First-principles data

DFT-PBEsol run on ilmenite-type VCuO3 (space group R-3), iridium substitutional on copper, site fraction 1/8 finished: theoretical largest gap near E_F = 0.369 eV, theoretical energy gap between occupied and unoccupied states = 0.000 eV
optPBE-vdW run on In9Y2La (space group P4/mmm), lead substitutional on indium (site 3 of 4), site fraction 1/18 finished: DOS within ~0.4 eV of E_F = 0.480 states/eV per atom
DFT-PBEsol run on alpha-PbO2-type germanium(IV) oxide finished: theoretical largest gap near E_F = 1.898 eV, theoretical energy gap between occupied and unoccupied states = 1.898 eV [lab value: GeO2 (rutile, P42/mnm): band gap 4.68 eV]
DFT (r2SCAN) run on Ag3Cu2Al3 (space group P3m1) finished: unit-cell parameter a = 2.844 angstrom, unit-cell edge length c = 17.46 angstrom, mass per unit volume = 7.221 g cm⁻³, mean nearest-neighbor separation = 2.676 angstrom, shortest interatomic distance = 2.510 angstrom
SevenNet-0 (machine-learned potential) run on wurtzite gallium monophosphide, lithium substitutional on gallium, site fraction 1/18 finished: substitution energy = 1.04 eV
DFT (r2SCAN) run on SnRu(110) surface (space group Pm-3m), 18.1 Å thin film finished: theoretical energy gap = 0.00 eV
PET-MAD-S 1.6 (machine-learned potential) run on TlTaSe3 (space group Pnma), (010) surface, 7.2 Å film finished: surface energy = 0.22 J/m2
DFT (LDA) run on Pd3VTi4 (space group P4/mmm) finished: DOS within ~0.2 eV of E_F = 1.130 states/eV per atom
hybrid DFT (HSE06) run on La6Al7 (space group R-3m), (10-11) surface, 14.9 Å film finished: DOS within ~0.2 eV of E_F = 0.663 states/eV per atom
vdW-DF2 run on Hf2Zr3N5 (space group I4/mmm), (110) surface, 9.1 Å film finished: DOS within ~0.2 eV of E_F = 0.467 states/eV per atom
DFT (r2SCAN) run on Ga3Y(0001) surface (space group R-3m), 9.2 Å thin film finished: surface energy = 1.07 J/m2
hybrid DFT (HSE06) run on ordered Hg0.4Zn0.6Se(100) surface (space group Imm2), 6.2 Å thin film finished: mean nearest-neighbor separation = 2.465 angstrom, extent of the slab's atomic coordinates along the surface normal = 4.617 angstrom, shortest interatomic distance = 2.399 angstrom
DFT-PBEsol run on YSiO(11-20) surface (space group R-3m), 5.6 Å thin film finished: work function Φ = 3.52 eV
HISS run on AuO(110) surface (space group P21/c), 7.8 Å thin film finished: theoretical minimum direct band gap = 1.169 eV
hybrid DFT (HSE06) run on Mn6CoNiP8 (space group Cm) (remark: doubtful: it includes the strain energy of another functional's geometry) finished: ΔE_f = -0.01 eV per atom
PBEsol+DMFT run on NbCrCa2O6 (space group P21/c) (remark: not the ground state) finished: theoretical energy gap = 2.56 eV
hybrid DFT (HSE06) run on PtCaH4, film with its surfaces parallel to the (001) planes, ca. 10 Å thick, in the ordered crystal's own setting, outermost H sites occupied by F finished: theoretical minimum direct band gap = 2.575 eV
SevenNet-l3i5 (machine-learned potential) run on InAg5Au4(100) surface (space group C2/m), 21.7 Å thin film finished: surface energy = 0.90 J/m2
DFT-PBEsol run on SrCu2Si2 (space group I4/mmm), (100) surface, 8.3 Å film finished: surface energy = 1.25 J/m2
hybrid DFT (HSE06) run on SiP2, Ge substituting for P (site 2 of 4) in a sheet, 1 in 32 finished: theoretical largest gap near E_F = 0.900 eV, theoretical energy gap between occupied and unoccupied states = 0.854 eV, total magnetization of the cell = 1 μ_B, largest local spin magnetic moment μ_spin = 0.248 μ_B
DFT (r2SCAN) run on ThBaSb2(11-20) surface (space group R-3m), 9.2 Å thin film finished: surface energy = 0.82 J/m2
rMS-RPBEl run on PdTe4 (space group Pmna) finished: DOS within ~0.4 eV of E_F = 0.486 states/eV per atom
PET-OMAD-S (machine-learned potential) run on Ba2CaLaTe4 (space group P2/m) finished: compression modulus = 38 GPa
r²SCAN+D3(BJ)-ATM+SOC run on Ti6AuAs2 (space group P-62m), (10-10) surface, 18.2 Å film finished: work function Φ = 4.05 eV